{"formula": "monoclinic Al4SiO8", "sg": "#12", "xc": "SevenNet-0 (machine-learned potential)", "ΔHf [eV/atom]": -2.9}
{"formula": "delta′-NbN", "xc": "GGA-PBE", "N(E) within ~0.2 eV of EF [states/eV per atom]": 0.205, "⟨vF⟩ [10⁵ m/s]": 4.495}
{"formula": "monoclinic In2Al2N3P", "sg": "#8", "case": "(010) facet, slab thickness = 8.8 Å", "xc": "PBE+D3(BJ)", "remark": "doubtful: it includes the strain energy of another functional's geometry", "surface formation energy [J/m2]": 1.2}
{"formula": "In3GaP4", "sg": "Cm", "case": "(010) surface, 10.2 Å film", "xc": "r²SCAN", "surface formation energy [J/m2]": 0.6}
{"formula": "monoclinic W2Mo3", "sg": "#12", "xc": "GGA-PBEsol", "N(E) within ~0.2 eV of EF [states/eV per atom]": 0.528}
{"formula": "rhombohedral Sb2STe2", "sg": "#160", "case": "2D form, 2-layer-thick film", "xc": "PBE+D3(BJ)", "remark": "doubtful", "CBM depth below vacuum [eV]": 3.9}
{"formula": "orthorhombic NbW3S8", "sg": "#25", "case": "neutral point defect V_W (site 2 of 3), pure-element reservoirs, 24-atom supercell", "xc": "r²SCAN", "remark": "doubtful: it includes the strain energy of another functional's geometry", "E_f [eV]": 5.4}
{"formula": "orthorhombic WIrO4", "sg": "#65", "xc": "MACE-MPA-0 (machine-learned potential)", "remark": "doubtful: it relaxed to a cell whose proportions differ from the given one's by over 8%", "minimum optical phonon frequency ω_min at the Γ point (imaginary modes negative) [1/cm]": 118.9}